First-principles data

A neutral Sb$_\text{In}$ center in hexagonal InAu$_{2}$Sb [P$\bar{6}$m2, no. 187] (32-site supercell, all Δμ = 0 relative to the elemental phases) was studied in PET-OMat-S (machine-learned potential), where its defect formation energy equals 0.48 eV.

A two-dimensional (2D) nanosheet of triclinic Re2SSeTe2 [No. 2] (3-layer-thick film) was studied in r²SCAN, where its average electron effective mass equals 1.48 m₀.

Within SevenNet-0 (machine-learned potential), SrHOBr [P63mc] is found to have a volume of 21.0 A^3/atom.

Within WC, a neutral H interstitial in Al3PO7 [R3m] (33-atom cell, from the pure elements) (remark: doubtful: it includes the strain energy of another functional's geometry) is found to have a defect formation energy of 4.02 eV.

Within GGA-PBEsol, Cu on the Ag site (Cu(Ag)) in tetragonal Ag2 Be1 Sn1 Te4 [I-42m] (substitution level 1/8) is found to have an energy of substitution of -0.08 eV.

A neutral Mo-on-Ir antisite (next to 12 Ir) in MoIr7 [Fm-3m] (32-atom cell) was studied in SCAN, where its near-Fermi-level density of states (DOS, window half-width ≈ 0.4 eV) equals 0.744 states/eV per atom.

trigonal HgB$_{2}$C$_{8}$N$_{8}$ [P$\bar{3}$m1, no. 164] was studied in HSE06+D3, where its volume equals 16.7 A^3/atom.

Lu8O8H7F [R3m] was studied in r²SCAN, where its calculated E$_{g}$ equals 3.47 eV.

Within r²SCAN, the (001) facet of orthorhombic Sc$_{3}$Se$_{2}$S [Immm, no. 71] (5.7 Å slab) is found to have a near-Fermi-level density of states (DOS, window half-width ≈ 0.2 eV) of 0.518 states/eV per atom.

A neutral Cu$_\text{In}$ center in cubic Cu$_{4}$InSb [F$\bar{4}$3m, no. 216] (24-site supercell, all Δμ = 0 relative to the elemental phases) was studied in MACE-MPA-0 (machine-learned potential), where its defect formation energy equals 0.07 eV.

A Se$_\text{O}$ center (site 7 of 8) in triclinic SrZrP$_{2}$O$_{8}$ [P$\bar{1}$, no. 2] (1-in-32 replacement) was studied in HSE, where its calculated width of the largest electronic gap close to E$_{F}$ equals 4.463 eV and its calculated electronic gap between occupied and empty levels equals 4.463 eV.

A Te$_\text{P}$ center (site 1 of 2) in tetragonal MgP$_{2}$ [P4$_{3}$2$_{1}$2, no. 96] (1-in-32 replacement) was studied in HSE (remark: doubtful: the k-mesh, or the interpolation on it, may be too coarse), where its calculated width of the largest electronic gap close to E$_{F}$ equals 1.563 eV.